Computed values

Q: What does r2SCAN give for chalcopyrite ZnGeP2 (+3% strain applied along the [110] axis)?
A: The strain energy per atom is 7.307 meV atom⁻¹ and the stress along the uniaxial loading direction (positive for tension) is 3.882 GPa.

Q: What does PBEsol give for GePb8C [R3m]?
A: The ΔHf is 0.7 eV/atom.

Task: estimate the r2SCAN+D3(BJ) result for ordered Bi2S0.5Se1.5Te [R3m].
Answer: atomic volume 30 Å3/atom

Task: estimate the r2SCAN result for Sc3RhCo2 [P4/mmm] (remark: doubtful: the cells may be in different spin or electronic states, so their differences needn't come from the stated change).
Answer: density of states N(E) averaged over approximately EF ± 0.4 eV 0.450 states/eV per atom

Q: What does PBEsol give for Ga2Al5P7 [R3m]?
A: The atomic volume is 20 Å3/atom.

Task: estimate the PBEsol result for In2Al3AsP4 [R3m].
Answer: computed band-gap energy 0.7 eV

Task: estimate the PET-OMat-S (machine-learned potential) result for FePd2PtNi4 [Pmmm] (remark: without LO-TO splitting).
Answer: highest Γ-point phonon frequency 252 1/cm

Q: What does PBEsol give for Tl2NaSbO4 [I-4] (remark: without LO-TO splitting)?
A: The highest Γ-point phonon frequency is 702 1/cm.